Calculated properties

GGA-PBEsol predicts that CaPtPdIn [F-43m, No. 216] (remark: without LO-TO splitting) has a highest zone-center phonon frequency of 233 cm⁻¹.
HSE predicts that the (11-20) LaHfAu2Ga2 surface [P-6m2, No. 187] (6.7 Å thick) (remark: doubtful: it includes the strain energy of another functional's geometry) has a surface energy of 1.43 J/m².
r²SCAN gives sulfur incorporated on the oxygen sublattice (S(O)) (site 2 of 5) in La2BiO5 [C2, No. 5] (substitution level 1/20) a calculated gap between filled and empty levels of 0.796 eV.
LAK predicts that a neutral Mn vacancy in CaMg2MnSe4 [Fmmm] (32-atom cell, from the pure elements) (remark: doubtful: it includes the strain energy of another functional's geometry) has a formation energy of 2.90 eV.